First-principles data

## AlN(0001) with 75% NH2 and 25% NH3 on the top-layer Al sites, surface N atom (bonded to 2 H and Al, and to B of the adsorbate; donating 2 H bonds to N; 0.1 Å above the adsorbate-free surface's top heavy atom) beside intact adsorbed BF3, coverage 1.00 per nm²
HSE06 ΔSCF on r2SCAN+rVV10 geometries results
remark: its lab check passed, but had no case like this; the slab has an unscreened polarization field; the slab's own field lowers the top's lines by roughly 0.55 eV against the substrate's
N 1s binding energy (referenced to the vacuum level of the adsorbate-free surface, calibrated to one measured line): 402.59 eV
N 1s relative binding energy (substrate line set to zero): 1.83 eV

## bare Si(100) in the p(2×2) buckled-dimer reconstruction, N atom (bonded to 2 C and Si) of intact adsorbed SiH3(NiPr2), coverage 0.85 per nm²
HSE06 ΔSCF on r2SCAN+rVV10 geometries results
remark: its lab check passed, but had no case like this; at best metastable, as a reacted form is lower
N 1s binding energy (referenced to the vacuum level of the adsorbate-free surface, calibrated to one measured line): 403.75 eV